Simulation summary

1. dissociative ionization of gaseous AlH2(SiH3) to AlH2⁺ + SiH3 + 2e⁻ by electron impact: r2SCAN-D4//ωB97X-D3(BJ) (remark: not checked against measurements) thermochemical threshold Eth(0 K) 10.02 eV
2. gas-phase dissociative ionization e⁻ + SiH(OEt) → Si(OEt)⁺ + H + 2 e⁻: PBE0-D3(BJ)//ωB97X-D3(BJ) (remark: not checked against measurements) thermochemical threshold Eth(0 K) 9.24 eV
3. dipolar dissociation (DD) channel e⁻ + BiF4 → F⁻ + [BiF3]⁺ + e⁻ (gas phase): B2GP-PLYP-D3(BJ)//ωB97X-D3(BJ) (remark: not checked against measurements) thermochemical threshold Eth(0 K) 10.04 eV
4. dissociative electron attachment to gas-phase MoBr(CO)3 yielding Mo(CO)3⁻ + Br: ωB97M-V//ωB97X-D3(BJ) (remark: not checked against measurements; unsure, as CCSD(T) disagrees) thermochemical threshold Eth(0 K) 2.04 eV
5. F⁻ production by DEA to gas-phase ZrOF with ZrO as the neutral fragment: ωB97M-V//ωB97X-D3(BJ) (remark: not checked against measurements; a ground state's spin is unsure; spin-contaminated) thermochemical threshold Eth(0 K) 2.95 eV
6. gas-phase ion-pair formation e⁻ + Sn(nBu)Cl3 → SnCl3⁻ + nBu⁺ (rearranged) + e⁻: B2GP-PLYP-D3(BJ)//ωB97X-D3(BJ) (remark: not checked against measurements) thermochemical threshold Eth(0 K) 5.77 eV
7. gas-phase ion-pair formation e⁻ + NbMe3 → NbMe2⁺ + CH3⁻ + e⁻: r2SCAN-D4//ωB97X-D3(BJ) (remark: not checked against measurements) thermochemical threshold Eth(0 K) 9.38 eV
8. ionizing collision of an electron with a free TaClBr3 molecule producing TaClBr2 + Br⁺ + 2e: CCSD(T)//ωB97X-D3(BJ) (remark: not checked against measurements; a ground state's spin is unsure) thermochemical threshold Eth(0 K) 15.43 eV
9. gas-phase EI fragmentation C2F5CH=CH2 + e⁻ → [F]⁺ + CH2CHCF2CF2 + 2e⁻, parent molecule: 3,3,4,4,4-pentafluoro-1-butene: r2SCAN-D4//ωB97X-D3(BJ) thermochemical threshold Eth(0 K) 22.73 eV
10. ionizing collision of an electron with a free NiBr2 molecule producing NiBr + Br⁺ + 2e: PBE0-D3(BJ)//ωB97X-D3(BJ) (remark: not checked against measurements) thermochemical threshold Eth(0 K) 15.03 eV
11. the gas-phase dissociative electron attachment e⁻ + OEt → C2H5 + O⁻, parent molecule: ethoxyl radical: CCSD(T)//ωB97X-D3(BJ) (remark: not checked against measurements; a structure keeps a stray imaginary mode) thermochemical threshold Eth(0 K) 2.49 eV
12. ionizing collision of an electron with a free MoCl5(OH) molecule producing MoCl4(OH) + Cl⁺ + 2e: ωB97M-V//ωB97X-D3(BJ) (remark: not checked against measurements) thermochemical threshold Eth(0 K) 13.97 eV
13. the gas-phase dissociative ionization e⁻ + SnF4(PH3) → SnF4 + PH3⁺ + 2 e⁻: B2GP-PLYP-D3(BJ)//ωB97X-D3(BJ) (remark: not checked against measurements) thermochemical threshold Eth(0 K) 10.31 eV
14. the gas-phase ion-pair formation e⁻ + AsFCl → AsF⁺ + Cl⁻ + e⁻: r2SCAN-D4//ωB97X-D3(BJ) (remark: not checked against measurements) thermochemical threshold Eth(0 K) 9.30 eV
15. dissociative electron attachment to gas-phase C2F3I yielding C2F3⁻ + I, parent molecule: trifluoroiodoethylene: ωB97M-V//ωB97X-D3(BJ) (remark: not checked against measurements) thermochemical threshold Eth(0 K) 0.45 eV
16. the gas-phase dissociative electron attachment e⁻ + CH2FCH=CH2 → CH2FCCH2⁻ (as loosely held pieces) + H, parent molecule: 3-fluoropropene: B2GP-PLYP-D3(BJ)//ωB97X-D3(BJ) (remark: not checked against measurements) thermochemical threshold Eth(0 K) 2.39 eV
17. O⁻ production by DEA to gas-phase CrO2(OH) with CrO(OH) as the neutral fragment: r2SCAN-D4//ωB97X-D3(BJ) (remark: not checked against measurements) thermochemical threshold Eth(0 K) 3.77 eV
18. gas-phase dissociative electron attachment e⁻ + AlMe2(tBu) → AlMe2⁻ + tBu: CCSD(T)//ωB97X-D3(BJ) (remark: not checked against measurements) thermochemical threshold Eth(0 K) 2.03 eV
19. TaCl⁻ + NH2 channel of dissociative attachment to TaCl(NH2) in the gas phase: r2SCAN-D4//ωB97X-D3(BJ) (remark: not checked against measurements; a ground state's spin is unsure) thermochemical threshold Eth(0 K) 3.53 eV
20. NH2⁺ + IrF3 + 2e⁻ fragmentation channel of gas-phase IrF3(NH2) under electron impact: B2GP-PLYP-D3(BJ)//ωB97X-D3(BJ) (remark: not checked against measurements) thermochemical threshold Eth(0 K) 14.22 eV
21. gas-phase dissociative electron attachment e⁻ + MeNHNH2 → NH2NHCH2 + H⁻, parent molecule: methylhydrazine: ωB97M-V//ωB97X-D3(BJ) (remark: not checked against measurements) thermochemical threshold Eth(0 K) 3.13 eV
22. dipolar dissociation (DD) channel e⁻ + MoF2Cl4 → Cl⁻ + [MoF2Cl3]⁺ + e⁻ (gas phase): ωB97M-V//ωB97X-D3(BJ) (remark: not checked against measurements) thermochemical threshold Eth(0 K) 7.13 eV
23. the gas-phase ion-pair formation e⁻ + SO2H2 → HSO2⁺ (rearranged) + H⁻ + e⁻: PBE0-D3(BJ)//ωB97X-D3(BJ) (remark: not checked against measurements) thermochemical threshold Eth(0 K) 10.36 eV
24. dissociative electron attachment to gas-phase COCl2 yielding CCl2⁻ + O: r2SCAN-D4//ωB97X-D3(BJ) (remark: not checked against measurements) thermochemical threshold Eth(0 K) 5.54 eV
25. the gas-phase dissociative ionization e⁻ + LaBr → La⁺ + Br + 2 e⁻: r2SCAN-D4//ωB97X-D3(BJ) (remark: not checked against measurements; includes a large, rough spin-orbit shift; a ground state's spin is unsure; an atom's spin-orbit lowering may be too small) thermochemical threshold Eth(0 K) 10.03 eV
26. the gas-phase ion-pair formation e⁻ + Al(SiMe3)Cl → AlCl⁻ + SiMe3⁺ + e⁻: r2SCAN-D4//ωB97X-D3(BJ) (remark: not checked against measurements) thermochemical threshold Eth(0 K) 7.20 eV
27. the gas-phase dissociative electron attachment e⁻ + RuHF → RuH⁻ + F: PBE0-D3(BJ)//ωB97X-D3(BJ) (remark: not checked against measurements; a ground state's spin is unsure) thermochemical threshold Eth(0 K) 3.70 eV
28. the gas-phase dissociative ionization e⁻ + CrCl2 → CrCl + Cl⁺ + 2 e⁻: r2SCAN-D4//ωB97X-D3(BJ) (remark: not checked against measurements) thermochemical threshold Eth(0 K) 16.85 eV
29. the gas-phase dissociative electron attachment e⁻ + AlH(OH)2 → AlH(OH)⁻ + OH: PBE0-D3(BJ)//ωB97X-D3(BJ) (remark: not checked against measurements) thermochemical threshold Eth(0 K) 4.31 eV
30. gas-phase ion-pair formation e⁻ + BMe2(OSiMe3) → BMe(OSiMe3)⁺ + CH3⁻ + e⁻: B2GP-PLYP-D3(BJ)//ωB97X-D3(BJ) (remark: not checked against measurements) thermochemical threshold Eth(0 K) 9.28 eV
31. ionizing collision of an electron with a free SnFBr3 molecule producing SnBr3 + F⁺ + 2e: r2SCAN-D4//ωB97X-D3(BJ) (remark: not checked against measurements) thermochemical threshold Eth(0 K) 21.98 eV
32. the gas-phase dissociative electron attachment e⁻ + TiCl3(OSiH3) → TiCl2(OSiH3) + Cl⁻: PBE0-D3(BJ)//ωB97X-D3(BJ) (remark: not checked against measurements) thermochemical threshold Eth(0 K) 0.41 eV